{"compound": "SrLaCu4Si4", "space_group": "No. 65", "method": "LDA", "bulk modulus [GPa]": 115}
{"compound": "La2AuCu", "space_group": "No. 123", "method": "HSE06", "bulk modulus [GPa]": 58}